Calculated properties

Formula, Symmetry, Theory, Result
Rb3Y2ZrS6, C2/m, r2SCAN+rVV10, unscreened plasma energy of free electrons 2.00 eV; least unscreened plasma energy over polarisations 1.29 eV; lowest plasmon 1.04 eV; width of clear window above plasmon 2.07 eV; sunlight absorbed by an opaque piece 79 %; daylight through a 10 nm film 88 %
SnZr2Y, "Cmcm, orthorhombic", r²SCAN, volume 25.7 Å³/atom
GaCoHf4, "I422, tetragonal", r²SCAN, plasma frequency 2.78 eV; rms Fermi velocity 2.87 ×10⁵ m/s; resistivity times mean free path 20.4 ×10⁻¹⁶ Ω m²; lowest plasma frequency 1.82 eV; highest plasma frequency 4.08 eV; resistivity times mean free path along best axis 10.1 ×10⁻¹⁶ Ω m²
Pt7Pd3Mn2, "Fmmm, orthorhombic", r²SCAN, "sizes of spin moments (with spin-orbit coupling, Mn) 4.10 μB; sizes of spin moments (with spin-orbit coupling, Pd) 0.11 μB"